First-principles data

At the r²SCAN level, triclinic NaC10NF14 (P-1, triclinic) shows a density ρ of 2.24 g cm⁻³, an E_compound − E_competing phases of 274 meV per atom and a cohesive energy of 4.84 eV atom⁻¹. According to r²SCAN+rVV10, monoclinic Y5CuTe4 (C2/m, monoclinic) (temperature: 300) (remark: without scattering by electrons; metallic, and in good metals electrons carry most of the heat; the lattice part leaves out scattering by electrons, so may be too high) has a highest principal lattice thermal conductivity (LTC) at 300 K from an r2SCAN phonon BTE calculation of 8.94 W/m-K, an isotropic average of the lattice thermal conductivity tensor at 300 K without isotopic disorder (phonon Boltzmann equation, r2SCAN meta-GGA) of 7.90 W/m-K, a κ_lat along the a axis at 300 K from the phonon Boltzmann equation in r2SCAN of 8.31 W/m-K, a b-axis lattice thermal conductivity at 300 K from the Boltzmann transport equation with r2SCAN of 8.53 W/m-K and a r2SCAN BTE lattice thermal conductivity along c at 300 K of 8.05 W/m-K. At the r²SCAN, with independent particles level, cubic Ba2MnReO6 (Fm-3m, cubic) shows a k_film(193 nm) of 0.54 and an index of refraction of the film at 193 nm of 2.01. At the r²SCAN level, hexagonal SrZnOS (P6_3mc, hexagonal) shows an average volume per atom of 19 A^3/atom. At the Boltzmann equation in r²SCAN level, trigonal ordered AgIn0.5Ga0.5O2 (P-3m1, trigonal) shows a fractional contribution of intermode tunnelling to κph at T = 300 K from the phonon Boltzmann equation in r2SCAN of 2.24 %, a κL,max/κL,min at 300 K (r2SCAN, BTE) of 1.58, a lattice contribution to the thermal conductivity along the least conducting axis at 300 K, calculated by solving the BTE with the r²SCAN functional of 11.18 W/m-K, a mean fractional phonon linewidth at T = 300 K from r²SCAN Boltzmann transport calculations of 2.36 % and a BTE-calculated mean phonon thermal conductivity κph at 300 K using the r²SCAN functional of 13.34 W/m-K. According to r²SCAN, with independent particles, Cs8NaAu6 (R-3) has a k_film(193 nm) of 0.84, an index of refraction of the film at 193 nm of 1.12 and a thickness giving an optical density (OD) of 3 at a wavelength of 193 nm of 131 nm. According to r²SCAN+rVV10, the (013) surface of Ba4N2Cl5 (Immm) has a γ_surf of 0.4 J m-2. According to r²SCAN, NdAsO4 (I41/a) (remark: 4f moments left out) has a magnetization M of 0.0 μB/atom. At the r²SCAN+rVV10 level, the orthorhombic Rb2Te3(011) surface (Pnma, orthorhombic) shows an IP of 3.7 eV. At the r²SCAN level, orthorhombic BaPb6Sn2 (Immm, orthorhombic) shows an average volume per atom of 33 A^3/atom. According to r²SCAN with the gap of HSE06, with independent particles, defect chalcopyrite ZnAl2Te4 has a k_film(193 nm) of 2.39 and an index of refraction of the film at 193 nm of 1.74. At the r²SCAN+U level, SnVO4 (I41md) shows a density ρ of 5.90 g cm⁻³ and an E_compound − E_competing phases of 40 meV per atom.